Within MS-B86bl, HfZr7N8O4 (Imm2) (remark: doubtful: it includes the strain energy of another functional's geometry) is found to have a ΔH_mix relative to Hf2N2O (I4/mmm) and Zr2N2O (I4/mmm) of 0.344 meV/atom.